{"formula": "Rh3V", "sg": "Pm-3m", "case": "Y-on-vanadium substitution, on 1 of 8 sublattice sites", "xc": "PET-OMAD-S (machine-learned potential)", "energy of substitution [eV]": -0.3}
{"formula": "Sc3Pd2Zn3", "sg": "P-62m", "case": "(10-10) surface, 6.0 Å film", "xc": "DFT (PBEsol)", "remark": "doubtful", "electronic density of states near the Fermi level (within about 0.2 eV) [states/eV per atom]": 0.939}
{"formula": "niobium dioxide", "sg": "Pnma", "experiment": "NbO2 (I41/a): formation enthalpy = -796.2 kJ/mol (298 K)", "xc": "r2SCAN meta-GGA", "ΔHf [eV/atom]": -2.6}
{"formula": "GaInTe3", "sg": "P2_1/c", "xc": "PET-OMAD-S (machine-learned potential)", "ΔHf [eV/atom]": -0.2}
{"formula": "(110)-oriented CoPtSi surface", "sg": "F-43m", "case": "3.9 Å thick", "xc": "r2SCAN meta-GGA", "electronic density of states near the Fermi level (within about 0.2 eV) [states/eV per atom]": 0.408, "degree of spin polarisation around EF [%]": -7.35, "largest on-site spin moment [Bohr magnetons]": 1.560}
{"formula": "ordered Ba0.5Sr0.5RuO3", "sg": "I-42m", "case": "Sb-on-Ru substitution, on 1 of 6 sublattice sites", "xc": "r2SCAN meta-GGA", "energy of substitution [eV]": -1.0}
{"formula": "N3Ti2Zr", "sg": "P-3m1", "case": "Pb-on-Zr substitution, on 1 of 8 sublattice sites", "xc": "mBEEF", "remark": "doubtful: it includes the strain energy of another functional's geometry", "energy of substitution [eV]": 7.7}
{"formula": "Ag2Pd9Sc", "sg": "P4/mmm", "case": "Cd-on-Ag substitution, on 1 of 8 sublattice sites", "xc": "r2SCAN meta-GGA", "electronic density of states near the Fermi level (within about 0.4 eV) [states/eV per atom]": 0.796}
{"formula": "Ti2ZnGa", "sg": "P4/mmm", "xc": "DFT (PBEsol)", "electronic density of states near the Fermi level (within about 0.4 eV) [states/eV per atom]": 0.858}
{"formula": "Ti2Au2C", "sg": "R-3m", "xc": "AM05", "remark": "doubtful: it includes the strain energy of another functional's geometry", "ΔHf [eV/atom]": -0.6}
{"formula": "ordered Sc0.125In0.75Ga0.125N", "sg": "C2/m", "case": "neutral N vacancy (site 3 of 4), 32 atoms per supercell", "xc": "r2SCAN+D3(BJ)-ATM", "remark": "doubtful", "calculated widest gap in the density of states around EF [eV]": 0.292}
{"formula": "AgRb5Sb2", "sg": "R-3m", "case": "neutral Sb vacancy, supercell size: 32 atoms, reference: pure elements", "xc": "r2SCAN meta-GGA", "ΔEf [eV]": 3.5}
{"formula": "ZrTi3Au4", "sg": "P4mm", "case": "neutral Zr vacancy, 32-atom cell", "xc": "BEEF-vdW", "electronic density of states near the Fermi level (within about 0.4 eV) [states/eV per atom]": 0.769}
{"formula": "A15 GeMo3", "sg": "Pm-3n", "case": "Zn-on-Ge substitution, on 1 of 8 sublattice sites", "xc": "DFT (PBEsol)", "electronic density of states near the Fermi level (within about 0.4 eV) [states/eV per atom]": 0.493}
{"formula": "(100)-oriented NScTi surface", "sg": "Pnma", "case": "8.0 Å thick", "xc": "DFT (PBEsol)", "remark": "doubtful: the cells may differ in a second way, such as a distortion that only some of them made, so their differences needn't come from the stated change", "electronic density of states near the Fermi level (within about 0.2 eV) [states/eV per atom]": 0.953}
{"formula": "GaMg14Sn", "sg": "P4/mmm", "case": "neutral O interstitial, 32 atoms per supercell", "xc": "DFT (PBEsol)", "electronic density of states near the Fermi level (within about 0.4 eV) [states/eV per atom]": 0.395}
{"formula": "Al2Ga3Y", "sg": "P-3m1", "case": "neutral Y vacancy, 36 atoms per supercell", "xc": "r2SCAN meta-GGA", "remark": "doubtful", "electronic density of states near the Fermi level (within about 0.4 eV) [states/eV per atom]": 0.367}
{"formula": "Ag5CuLa2Sr", "sg": "Amm2", "xc": "PET-OMAD-S (machine-learned potential)", "remark": "doubtful: it relaxed to a cell whose proportions differ from the given one's by over 8%", "bulk modulus B [GPa]": 52}
{"formula": "(101)-oriented Ge2Hf2Ta surface", "sg": "P4/mbm", "case": "9.8 Å thick", "xc": "optB86b-vdW", "electronic density of states near the Fermi level (within about 0.2 eV) [states/eV per atom]": 0.598}
{"formula": "(10-10)-oriented CrV5 surface", "sg": "P6_3/mmc", "case": "8.5 Å thick", "xc": "HSE12s", "work function [eV]": 4.1}
{"formula": "AgIn12Mg3", "sg": "P4/mmm", "case": "neutral Mg vacancy (site 1 of 2), 32 atoms per supercell", "xc": "GAM", "electronic density of states near the Fermi level (within about 0.4 eV) [states/eV per atom]": 0.448}
{"formula": "MgN2Zr", "sg": "I4_1/amd", "xc": "HISS", "calculated band gap Eg [eV]": 2.2}
{"formula": "(100)-oriented Br2Cl4Rb2Ti surface", "sg": "I4/mmm", "case": "14.3 Å thick", "xc": "HISS", "calculated minimum direct band gap [eV]": 3.721}
{"formula": "GeNb3Ta2", "sg": "Cmmm", "xc": "DFT-LDA", "remark": "doubtful: it includes the strain energy of another functional's geometry", "ΔHf [eV/atom]": -0.1}
{"formula": "LaYInGa", "sg": "P4mm", "case": "(110) surface, 10.4 Å film", "xc": "DFT-LDA", "electronic density of states near the Fermi level (within about 0.2 eV) [states/eV per atom]": 0.850}
{"formula": "AlC2MgV4", "sg": "P-6m2", "case": "neutral Al on the vanadium site (site 1 of 2), 32 atoms per supercell", "xc": "r2SCAN meta-GGA", "electronic density of states near the Fermi level (within about 0.4 eV) [states/eV per atom]": 0.588}
{"formula": "BiP4S4Sb3", "sg": "P1", "xc": "r2SCAN+rVV10", "remark": "doubtful: the reference from which the result counts may be unsound", "mixing energy relative to SbPS and BiPS in the P1 structure [meV/atom]": 0.300}
{"formula": "(010)-oriented gallium tantalate surface", "sg": "Pna2_1", "case": "9.3 Å thick", "xc": "r2SCAN meta-GGA", "ionization potential [eV]": 8.3}
{"formula": "Se2TeZn3", "sg": "I2_12_12_1", "xc": "r2SCAN meta-GGA", "electron effective mass [m_e]": 0.10}
{"formula": "(11-20)-oriented ClHLi2 surface", "sg": "R-3m", "case": "11.6 Å thick", "xc": "r2SCAN+D3(BJ)", "ionization potential [eV]": 5.6}
{"formula": "ordered In0.5Ga0.125Al0.375N", "sg": "Cm", "xc": "r2SCAN meta-GGA", "calculated widest gap in the density of states around EF [eV]": 1.190, "calculated energy gap between occupied and unoccupied states [eV]": 1.190}
{"formula": "sodium orthotitanate", "sg": "P-1", "case": "neutral Na vacancy (site 2 of 4), 36 atoms per supercell", "xc": "HSE06 hybrid DFT", "calculated widest gap in the density of states around EF [eV]": 4.077, "calculated energy gap between occupied and unoccupied states [eV]": 0.388, "net μ_spin per cell [Bohr magnetons]": 1, "largest on-site spin moment [Bohr magnetons]": 0.527}